| compound | space group | method | remark | result | expt. |
|---|---|---|---|---|---|
| elemental tin (Sn) | Cmce | DFT-r2SCAN | - | density 5.70 g/cm³; energy above competing phases 109 meV/atom; cohesive energy 3.15 eV/atom; states at Fermi level 0.05 per eV per atom | Sn (tetragonal, I41/amd): cohesive energy 3.14 eV per atom; Sn (white tin, I41/amd): density 7.28 g/cm³ (293 K) |
| IrXeF7 | P1 | r2SCAN+D4 | the magnetic order is undecided | largest atomic moment 0.89 μB; magnetisation 0.15 T; lead of parallel spins over the best other order 0.0 meV per magnetic atom | - |